Calculated properties

| crystal | space group | system | method | remark | result | experimental value |
|---|---|---|---|---|---|---|
| tetragonal InRh4NbMg2 | No. 123 | neutral vacant niobium site (VNb), 32-atom simulation cell, with respect to the elemental phases | SOGGA | doubtful: it includes the strain energy of another functional's geometry | E_f 3.7 eV | - |
| VO2 | - | thin film exposing the (110) face, ≈13-Å-thick layer | GGA-PBEsol | - | average DOS within approximately ±0.2 eV of the Fermi level 0.371 states/eV per atom; spin polarisation of the electronic states near the Fermi level 86.76 %; maximum atom-resolved spin moment 1.006 Bohr magnetons | - |
| tetragonal Pt4Co | No. 87 | - | HSE | doubtful: it includes the strain energy of another functional's geometry | heat of formation -0.3 eV atom⁻¹ | - |
| trigonal V2Ta2CN3 (11-20) surface | No. 156 | 4.7 Å slab | GGA-PBEsol | - | surface energy γ 1.6 J/m^2 | - |
| gray As | No. 166 | - | HSEsol | - | computed VBM–CBM gap 0.0 eV | As (amorphous): band gap 1.18 eV (300 K) |
| tetragonal TcCs2Cl4I2 | No. 139 | - | GGA-PBEsol | - | average DOS within approximately ±0.4 eV of the Fermi level 0.854 states/eV per atom | - |
| Ir4Rh5Ni | P4/mmm | (110) surface, 5.7 Å film | GGA-PBEsol | - | magnetic moment 0.0 Bohr magnetons per atom | - |
| tetragonal CuPd2Fe | No. 123 | - | SevenNet-0 (machine-learned potential) | doubtful: it relaxed to a cell whose proportions differ from the given one's by over 8% | second-order elastic constant C44 63.91 GPa; Voigt-Reuss-Hill Poisson ratio ν_VRH 0.398; polycrystalline longitudinal sound velocity 4.234 km s⁻¹; transverse elastic wave velocity in the polycrystal 1.745 km s⁻¹; Debye temperature from elastic wave velocities 244.5 K | - |
| beta-V2Cu3O8 | - | selenium on the oxygen site (Se_O) (site 2 of 4), site fraction 1/16 | r²SCAN | not the ground state | length of lattice vector a 6.272 Å; lattice constant b 8.011 Å; cell parameter along the c axis 6.947 Å; avg. dopant–NN distance (3 neighbors) 2.348 Å; change in average atomic volume 10.93 % | - |
| tetragonal AlIn4P4Sb | No. 119 | selenium on the phosphorus site (SeP) (next to 4 In), site fraction 1/12 | GGA-PBEsol | - | average DOS within approximately ±0.4 eV of the Fermi level 0.190 states/eV per atom | - |
| WMo2Cr | F-43m | - | PBEsol+SOC | doubtful | maximum atom-resolved spin moment 0.255 Bohr magnetons | - |
| tetragonal Ga2ZnRh4Mg | No. 123 | neutral rhodium-on-zinc antisite defect (RhZn), 32-atom simulation cell, with respect to the elemental phases | rev-vdW-DF2 | doubtful: it includes the strain energy of another functional's geometry | E_f 1.8 eV | - |